Computed values

Formula & Symmetry & Method & Result \\
\hline
MnSO3·H2O & Ama2 & r2SCAN+U & volume 11 Å³ per atom \\
HfGa3 & I4/mmm & PBE & shear modulus 62 GPa; Young's modulus 154 GPa \\
tetragonal AlCuF6K & P4mm & a learned potential, harmonic, on a structure that the potential relaxed and DFT didn't & lowest optical phonon at Γ (negative if imaginary) by a learned potential 71 cm⁻¹; highest phonon at Γ without the LO shift by a learned potential 764 cm⁻¹; lowest phonon among the waves that double the cell (negative if imaginary) by a learned potential 26 cm⁻¹; most imaginary phonon (negative, or 0 if there is none) by a learned potential 0 cm⁻¹; top of the phonon spectrum by a learned potential 815 cm⁻¹; mean phonon frequency by a learned potential 301 cm⁻¹ \\
trigonal C4K3Ni2Rb & P-3m1 & r2SCAN+rVV10 & bulk modulus 40 GPa \\